Calculated properties

With r²SCAN, we obtain for Au-site Ag (site 4 of 5) in tetragonal MgAu14Cu (P4/mmm) (1/28 substitution) a density of states within about 0.4 eV of the Fermi energy of 0.281 states/eV per atom.
With r2SCAN+SOC, we obtain for tetragonal Ca4AlSn3 (I4/mcm) a density of states within about 0.4 eV of the Fermi energy of 0.228 states/eV per atom.
With GGA-PBEsol, we obtain for a neutral O vacancy (site 2 of 8) in monoclinic CaLa3Fe4O12 (Pm) (supercell of 40 atoms) a density of states within about 0.4 eV of the Fermi energy of 0.463 states/eV per atom, a spin polarization near the Fermi level of -64.38 %, a total magnetic moment per cell of 24.5 μ_B and a largest atomic spin magnetic moment of 2.787 μ_B.
Calculations on Hf3Zr3In8 (Amm2) with r²SCAN yield a density of states within about 0.4 eV of the Fermi energy of 0.599 states/eV per atom and an excess enthalpy over a mechanical mixture of P4/mbm Hf3In4 and P4/mbm Zr3In4 of -10.40 meV atom⁻¹.
With r²SCAN, we obtain for a neutral Ni vacancy (site 2 of 3) in tetragonal CoPt6Ni5 (P4/mmm) (supercell of 48 atoms) a density of states within about 0.4 eV of the Fermi energy of 0.947 states/eV per atom, a spin polarization near the Fermi level of -57.94 %, a total magnetic moment per cell of 34.87 μ_B and a largest atomic spin magnetic moment of 2.225 μ_B.
With optB88-vdW, we obtain for a neutral Cu vacancy (site 3 of 3) in orthorhombic RuCu3Al8 (C222) (supercell of 36 atoms) a density of states within about 0.4 eV of the Fermi energy of 0.418 states/eV per atom.
With r²SCAN, we obtain for the neutral O interstitial in tetragonal CaZn4Ge3 (P4/mmm) (supercell of 32 atoms) (remark: doubtful) a density of states within about 0.4 eV of the Fermi energy of 0.185 states/eV per atom.
With SCAN, we obtain for Ni-site Ir in cubic Ti2Ni (Fd-3m) (1/8 substitution) a density of states within about 0.4 eV of the Fermi energy of 1.190 states/eV per atom.